{"compound": "C8N4S8", "space_group": "P-1", "method": "r2SCAN+D4", "magnitude of the lattice energy [kJ/mol]": 197.0}
{"compound": "antimony trifluoride (SbF3)", "space_group": "Ama2", "method": "r2SCAN+D4", "magnitude of the lattice energy [kJ/mol]": 109.9, "lattice energy E_latt excluding the dispersion term [kJ/mol]": 89.2}
{"compound": "Hg3Al2Br8 (mercury aluminum bromide)", "space_group": "P-1", "method": "r2SCAN+D4", "magnitude of the lattice energy [kJ/mol]": 223.5}
{"compound": "ScC2O4Br3", "space_group": "C2/m", "method": "r2SCAN+rVV10", "magnitude of the lattice energy [kJ/mol]": 191.7}
{"compound": "PHClF", "space_group": "P-1", "method": "r2SCAN+D4", "magnitude of the lattice energy [kJ/mol]": 37.9}
{"compound": "senarmontite (antimony trioxide)", "method": "r2SCAN+D4", "magnitude of the lattice energy [kJ/mol]": 213.6}
{"compound": "Se8IBr", "space_group": "P1", "method": "r2SCAN+rVV10", "magnitude of the lattice energy [kJ/mol]": 194.1}
{"compound": "C7H2NBr3", "space_group": "P21/m", "method": "r2SCAN+rVV10", "magnitude of the lattice energy [kJ/mol]": 107.9, "lattice energy E_latt excluding the dispersion term [kJ/mol]": 43.6}